First-principles data

Cl-terminated (-111) surface of monoclinic HfO2 with 9.2 Cl atoms per nm², ligand transfer Cl* + BBr3 → Br* + BClBr2, which hands Br to a top Hf atom (originally bonded to 4 O and 3 Cl), 1.31 nm² slab cell / transition-state theory on r2SCAN+rVV10 (remark: this method missed its lab check on barriers; a lower path may exist; includes the strain of a crowded layer) / log10 of the rate per vacant site in s⁻¹ for barrier crossing from the gas phase, 1 Torr and 150 °C: -14.5 / log10 of the rate per vacant site in s⁻¹ for barrier crossing from the gas phase, 1 Torr and 250 °C: -11.6 / log10 of the rate per vacant site in s⁻¹ for barrier crossing from the gas phase, 1 Torr and 350 °C: -9.6 / log10 k (k in s⁻¹) at 150 °C, starting from the adsorbed state: -6.8 / log10 k (k in s⁻¹) at 250 °C, starting from the adsorbed state: -3.2 / log10 k (k in s⁻¹) at 350 °C, starting from the adsorbed state: -0.8
Al3Sc, (332)-oriented surface, L12 structure, unreconstructed, vicinal to (111), second lowest-energy edge termination in PBEsol at midway chemical potentials, whose least coordinated atom is Sc with 7 neighbours, with 0.33 more Sc atoms per period than the crystal and its terraces would have / LDA on rescaled PBEsol geometries (remark: not checked against measurements) / work function: 4.26 eV